{"compound": "gaseous Sr2(iPr-guan)4", "system": "from the crystal with space group P1̄, 2 formula units per primitive cell", "method": "rev-vdW-DF2", "dipole moment [D]": 1.50, "mean Sr-N bond length [Å]": 2.647, "mean Sr-C bond length [Å]": 3.135, "mean bridged Sr-Sr distance [Å]": 3.556}
{"compound": "Ru_Al substitutional defect at the coincidence-site interface of RuAl(110) and cubic (3C) SiC(111) with Si termination", "system": "antisite areal density 1/1.64 nm⁻², 13:20 coincidence-site supercell, twisted by 16.1°, with 0.8% and -1.3% strain on SiC", "method": "r²SCAN", "remark": "not checked against measurements; an idealized interface, with no sites tried inside the SiC; the host has moments that may be an artifact; includes a transfer of charge that parted faces wouldn't have", "free-surface segregation energy from a substitutional site in bulk RuAl (negative if bound) (antisite atom on the SiC fracture surface) [eV]": 1.26}
{"compound": "hexagonal SiC", "space_group": "#186", "system": "6H polytype, [21̄1̄0] uniaxial tension, all other stress components zero", "method": "r²SCAN", "remark": "on a k-mesh that may miss the band edges", "calculated band gap (at 12.5% tensile strain) [eV]": 0.69, "calculated band gap (at 15% tensile strain) [eV]": 0.40, "calculated band gap (at 17.5% tensile strain) [eV]": 0.15, "calculated band gap (at 20% tensile strain) [eV]": 0.00, "calculated band gap (at 22.5% tensile strain) [eV]": 0.00, "calculated band gap (at 25% tensile strain) [eV]": 0.00}
{"compound": "the gas-phase protolysis InF3 + CH3C(O)OH → In(CH3C(O)O)F2 + HF", "method": "PBE0-D3(BJ)//ωB97X-D3(BJ)", "remark": "the same calculation in ωB97M-V missed its lab check on activation energies; the saddle lies below the separated products", "activation enthalpy at 298 K (from separated reactants, singlet path) [kJ/mol]": -94.9}